{"formula": "RaTiN₂", "sg": "P4/nmm, tetragonal", "xc": "r²SCAN+rVV10", "enthalpy of formation [eV per atom]": -1.5}
{"formula": "Mg₆B₁₄O₂₆(SO₄)", "sg": "R3, rhombohedral", "xc": "DFT-r2SCAN", "calculated energy gap [eV]": 5.4}
{"formula": "MgHf3N", "sg": "P-3m1", "xc": "DFT-r2SCAN", "mean atomic volume [A^3/atom]": 18}
{"formula": "Ac₂Te₃O₁₂", "sg": "P2₁/c, monoclinic", "xc": "DFT-HSE06", "calculated smallest valence-to-conduction band separation at the same k-point [eV]": 3.57, "mass per unit volume [g/cm³]": 6.77}
{"formula": "Co3CdN", "sg": "Pm-3m", "xc": "DFT-r2SCAN", "mass per unit volume [g/cm³]": 9.02, "atomisation energy per atom [eV per atom]": 3.93, "Fermi-level density of states [per eV per atom]": 0.549}
{"formula": "Hg₃Zn₃Se₄S₂ (001)", "sg": "I4̄2d, tetragonal", "xc": "r²SCAN+rVV10", "surface energy γ [J/m²]": 0.5}
{"formula": "Cu₃MoAsSe₃", "sg": "R3m, rhombohedral", "xc": "DFT-r2SCAN", "r2SCAN-calculated ε_inf": 8.65}
{"formula": "Os₂As₂TeSe (001)", "sg": "P2₁, monoclinic", "xc": "r²SCAN+rVV10", "remark": "may be polar", "surface energy γ [J/m²]": 1.4}
{"formula": "BaCaSiO4", "sg": "Pnma", "case": "(100) surface", "xc": "DFT-r2SCAN", "surface energy γ [J/m²]": 0.8}
{"formula": "Li₃Zn₂Be₂Al₃S₁₀", "sg": "P2₁, monoclinic", "xc": "DFT-r2SCAN", "enthalpy of formation [eV per atom]": -1.3}
{"formula": "Th₃GeSi₄", "sg": "Amm2, orthorhombic", "xc": "DFT-r2SCAN", "enthalpy of formation [eV per atom]": -0.7}
{"formula": "CoNi₂", "sg": "P3̄m1, trigonal", "xc": "DFT-r2SCAN", "maximum magnetic moment on an individual atom [μB]": 1.96, "saturation magnetization [T]": 1.20, "abs((N_↑ − N_↓)/(N_↑ + N_↓)) at EF [%]": 73, "E(lowest non-FM order) − E(FM) [meV per magnetic atom]": 14}